formula; theory; remark; result
amorphous Ta51Hf49 oxide; r2SCAN+rVV10; a learned potential made the glass; "c_v (harmonic, 500 K) 0.332 J g⁻¹ K⁻¹; c_v (harmonic, 600 K) 0.344 J g⁻¹ K⁻¹"
Ge–Sb–Se glass (37 at.% Ge, 19 at.% Sb and 44 at.% Se); r2SCAN+rVV10; a learned potential made the glass; "c_v (harmonic, 500 K) 0.289 J g⁻¹ K⁻¹; c_v (harmonic, 600 K) 0.291 J g⁻¹ K⁻¹"
amorphous Hf67Si27Ti6 oxide; r2SCAN+rVV10; a learned potential made the glass; "c_v (harmonic, 100 K) 0.134 J g⁻¹ K⁻¹; c_v (harmonic, 150 K) 0.201 J g⁻¹ K⁻¹; c_v (harmonic, 200 K) 0.254 J g⁻¹ K⁻¹; c_v (harmonic, 250 K) 0.296 J g⁻¹ K⁻¹; c_v (harmonic, 300 K) 0.328 J g⁻¹ K⁻¹; c_v (harmonic, 400 K) 0.371 J g⁻¹ K⁻¹"
glassy calcium-aluminum-gallium (60 at.% Ca, 30 at.% Al and 10 at.% Ga); DFT-r2SCAN; a learned potential made the glass; "c_v (harmonic, 100 K) 0.440 J g⁻¹ K⁻¹; c_v (harmonic, 150 K) 0.531 J g⁻¹ K⁻¹; c_v (harmonic, 200 K) 0.573 J g⁻¹ K⁻¹; c_v (harmonic, 250 K) 0.594 J g⁻¹ K⁻¹; c_v (harmonic, 300 K) 0.607 J g⁻¹ K⁻¹; c_v (harmonic, 400 K) 0.619 J g⁻¹ K⁻¹"
amorphous Zn54Ge30Mg9Ga7 oxide; r2SCAN+rVV10; a learned potential made the glass; "c_v (harmonic, 100 K) 0.231 J g⁻¹ K⁻¹; c_v (harmonic, 150 K) 0.333 J g⁻¹ K⁻¹; c_v (harmonic, 200 K) 0.412 J g⁻¹ K⁻¹; c_v (harmonic, 250 K) 0.471 J g⁻¹ K⁻¹; c_v (harmonic, 300 K) 0.515 J g⁻¹ K⁻¹; c_v (harmonic, 400 K) 0.573 J g⁻¹ K⁻¹"
glassy Fe–Zr–B (71 at.% Fe, 11 at.% Zr and 18 at.% B); DFT-r2SCAN; a learned potential made the glass; "c_v (harmonic, 500 K) 0.459 J g⁻¹ K⁻¹; c_v (harmonic, 600 K) 0.466 J g⁻¹ K⁻¹"
Ge–As–S glass (31 at.% Ge, 31 at.% As and 38 at.% S); r2SCAN+rVV10; a learned potential made the glass; "c_v (harmonic, 500 K) 0.417 J g⁻¹ K⁻¹; c_v (harmonic, 600 K) 0.421 J g⁻¹ K⁻¹"
glassy Fe–Ta–B (72 at.% Fe, 8 at.% Ta and 20 at.% B); DFT-r2SCAN; a learned potential made the glass; "c_v (harmonic, 100 K) 0.200 J g⁻¹ K⁻¹; c_v (harmonic, 150 K) 0.280 J g⁻¹ K⁻¹; c_v (harmonic, 200 K) 0.328 J g⁻¹ K⁻¹; c_v (harmonic, 250 K) 0.359 J g⁻¹ K⁻¹; c_v (harmonic, 300 K) 0.379 J g⁻¹ K⁻¹; c_v (harmonic, 400 K) 0.402 J g⁻¹ K⁻¹"